DFT results

OsTiP (P$\bar{6}$2m)
functional: DFT-PBEsol
E$_f$: -0.91 eV/atom

In5PAs4 (I-4m2)
functional: DFT-PBEsol
E$_f$: -0.19 eV/atom

ordered Hf$_{0.25}$Zr$_{0.75}$N (C2/m)
functional: vdW-DF-cx
remark: doubtful: it includes the strain energy of another functional's geometry
E$_f$: -2.20 eV/atom

GaAl$_2$InAs$_3$Sb (P1), P1-ordered, unlike-pair fraction 58%
functional: r2SCAN+D3(BJ)
remark: doubtful: it includes the strain energy of another functional's geometry
E$_f$: -0.40 eV/atom

HfCuBaO$_4$ (I4mm)
functional: AM05
E$_f$: -2.36 eV/atom

SnWTe4 (P2/m)
functional: rev-vdW-DF2
E$_f$: 0.01 eV/atom

PtRu$_2$ (P$\bar{6}$2m)
functional: DFT-PBE
E$_f$: 0.06 eV/atom

NiPtSi (F$\bar{4}$3m)
functional: SevenNet-0 (machine-learned potential)
E$_f$: -0.61 eV/atom

Ag3Co3Sn2 (P4mm)
functional: DFT-r2SCAN
remark: doubtful: it includes the strain energy of another functional's geometry
E$_f$: 0.20 eV/atom

Be$_3$Pb$_3$S$_2$Se$_4$ (P4mm)
functional: DFT-PBE
E$_f$: -0.26 eV/atom

ZnTi (R$\bar{3}$m)
functional: PW91
E$_f$: -0.04 eV/atom

ordered Sn$_{0.25}$Ge$_{0.375}$Si$_{0.375}$ (Pm)
functional: DFT-PBE
E$_f$: 0.11 eV/atom

VCdO$_3$ (Cmmm)
functional: DFT-r2SCAN
E$_f$: -1.79 eV/atom

Ni$_4$CdMgO$_8$ (F$\bar{4}$3m)
functional: DFT-PBE
remark: doubtful: it includes the strain energy of another functional's geometry
E$_f$: -1.04 eV/atom

Ta$_2$O$_5$ (Pmmn)
functional: DFT (LDA)
remark: doubtful: it includes the strain energy of another functional's geometry
E$_f$: -3.15 eV/atom
measured: Ta2O5 (phase not stated): formation enthalpy -2062 kJ/mol

Sn$_2$MoSe$_6$ (C2/m)
functional: rev-vdW-DF2
remark: not the ground state; doubtful: it includes the strain energy of another functional's geometry
E$_f$: -0.31 eV/atom

AuCoAs$_4$ (C2/m)
functional: rev-vdW-DF2
E$_f$: 0.14 eV/atom

NbTaO$_5$ (I4mm)
functional: DFT-r2SCAN
E$_f$: -2.86 eV/atom

NaKH$_2$S$_2$ (Pm)
functional: PET-OMat-S (machine-learned potential)
E$_f$: -0.73 eV/atom

Nb4S5Se3 (P3m1)
functional: PBE+D3(BJ)
E$_f$: -1.04 eV/atom

BiCd$_2$Br (P$\bar{6}$m2)
functional: DFT (LDA)
E$_f$: -0.18 eV/atom

Co$_3$PtGe$_2$Si$_2$ (Pm)
functional: WC
remark: doubtful: it includes the strain energy of another functional's geometry
E$_f$: -0.47 eV/atom

PbZrSr$_2$O$_6$ (P4/mmm)
functional: DFT-PBE
E$_f$: -2.44 eV/atom

TaSnS4, sheet
functional: DFT-PBEsol
E$_f$: -0.69 eV/atom

AlB2-type NbB$_2$ (P6/mmm)
functional: DFT-PBE
E$_f$: -0.72 eV/atom
measured: formation enthalpy -246.9 kJ/mol (hexagonal)

AuNiSn2 (P3m1)
functional: DFT-PBEsol
E$_f$: -0.28 eV/atom

ordered AlP$_{0.2}$As$_{0.8}$ (R3m)
functional: MACE-MPA-0 (machine-learned potential)
E$_f$: -0.51 eV/atom

beta-quartz GeO$_2$
functional: DFT-PBEsol
E$_f$: -1.63 eV/atom
measured: GeO2 (phase not stated): formation enthalpy -128.6 kcal/mol (298 K)

GeZn$_5$O$_6$ (P3m1)
functional: SevenNet-0 (machine-learned potential)
E$_f$: -1.35 eV/atom

Li$_2$BaSe$_2$ (I4/mmm)
functional: WC
E$_f$: -1.68 eV/atom

Al$_3$Sc$_2$YN$_6$ (C2/m)
functional: PET-OMAD-S (machine-learned potential)
E$_f$: -1.53 eV/atom

Ag$_2$TiLi (Fm$\bar{3}$m)
functional: SCAN
remark: doubtful: it includes the strain energy of another functional's geometry
E$_f$: 0.01 eV/atom